Computed values

compound & case & method & remark & reaction energy from the separated reactants to the adsorbed products [eV] \\
\hline
OH-terminated amorphous HfO2 (6.7 OH nm⁻²) & reaction Si(nPr)Cl3 → Si(nPr)Cl2* + Cl* (Si(nPr)Cl3 = trichloro(propyl)silane), slab cell with a surface area of 1.19 nm² & HSE06-D3(BJ)//r2SCAN+rVV10 & not checked against measurements; one patch of a glass that a learned potential made; other bonds change too & -1.94 \\